## amorphous InGaZnO4 of low density (4.75 g/cm³), H atom (of a hydroxyl; nearest O at 0.966 and 2.39 Å; its O has Zn at 2.00 Å (which has 3 O), In at 2.20 Å (5 O), In at 2.36 Å (6 O)) at interstitial H (charge -1; as a hydroxyl; nearest metals Zn at 2.4 Å, In at 2.7 Å, In at 2.8 Å, Zn at 2.9 Å and In at 2.9 Å)
HSE06 on r2SCAN geometries results
remark: such values missed their lab check, which had only other elements; a learned potential made the glass; metals trap two of the electrons, and in HSE06 such forms are almost never as stable as charge +1; includes a lasting rearrangement of the glass
²H quadrupole coupling C_Q (eQV_zz/h): 0.306 MHz
EFG tensor asymmetry: 0.02